Zr3ON in C2/m, no. 12, (10-1) surface by DFT-r2SCAN → WF 3.02 eV
TaMoB in Cmcm, (150) surface by DFT-r2SCAN → WF 4.65 eV
ordered Zr0.25Ti0.75 in P6_3/mmc, no. 194, (21-31) surface by DFT-r2SCAN → WF 3.58 eV
Ru3Al2Ge in Cmmm, no. 65, (131) surface by DFT-r2SCAN → WF 4.72 eV
Cu5Al6 in Immm, no. 71, (123) surface by DFT-r2SCAN → WF 4.54 eV
D023 MnPd3 in I4/mmm, no. 139, (114) surface by DFT-r2SCAN → WF 4.76 eV
AgSn2P in R-3m, no. 166, (21-34) surface by DFT-r2SCAN → WF 4.28 eV
InZr3N2 in P63/mmc, (10-12) surface by DFT-r2SCAN → WF 3.26 eV
NbV3C2 in Imma, no. 74, (001) surface by r2SCAN+rVV10 → WF 3.47 eV
Bi3Te2Se2 in C2/m, (001) surface by r2SCAN+rVV10 → WF 4.07 eV
Y5Sb3 in P63/mcm, (11-22) surface by DFT-r2SCAN → WF 3.15 eV
ordered Zr0.25Ti0.75N in Cmmm, no. 65, (201) surface by r2SCAN+rVV10 → WF 2.58 eV
ErMnGe in Pnma, no. 62, (210) surface by DFT-r2SCAN → WF 3.95 eV
BaMg9Ag2 in I41/amd, (210) surface by DFT-r2SCAN → WF 3.38 eV
Sc3P2S in Immm, no. 71, (105) surface by DFT-PBEsol → WF 3.54 eV
Hf3BeN in Cmcm, no. 63, (011) surface by DFT-r2SCAN → WF 3.76 eV
Pr3CoC4 in C2/m, no. 12, (111) surface, spin-restricted by DFT-r2SCAN → WF 2.82 eV
ordered NiGe0.75Si0.25 in P2_1/m, no. 11, (103) surface, spin-restricted by DFT-r2SCAN → WF 4.76 eV
ε-Ti2N, (211) surface by DFT-PBEsol → WF 3.40 eV
cubic perovskite BaNbO3 in Pm-3m, no. 221, (100) surface by DFT-r2SCAN → WF 1.83 eV
Heusler LiRhGa2, (331) surface by DFT-r2SCAN → WF 3.72 eV
ZrPt2Si2 in I4/mmm, no. 139, (102) surface by DFT-r2SCAN → WF 4.31 eV
La5IrSe4 in I4/m, no. 87, (110) surface by DFT-r2SCAN → WF 2.59 eV
Pd3S4 in Fd-3m, (311) surface by RPBE → WF 5.46 eV